First-principles data

At the HSE06 hybrid DFT level, C on Si's site near the interface of nitrided SiO2 on the polar faces of 4H-SiC (1.1 Å into the 4H-SiC from interface 2, the C face, (000-1), of 4H-SiC against nitrided SiO2, at a site bonded to 2 C + 2 N) (remark: one site in one model; includes a wider rearrangement of the stack; its rebonding leaves an atom further out short of a bond; not converged with the cell's size; this method missed its lab check) shows an E(+2/+1) − EV in terms of the 4H-SiC valence band edge of 0.87 eV, an ε(+2/+1) relative to the conduction band minimum of 4H-SiC, measured downward of 2.26 eV, a (+2/+1) charge transition level above the VBM of amorphous SiO2 of 3.15 eV and a (+2/+1) charge transition level below the CBM of amorphous SiO2 of 4.32 eV.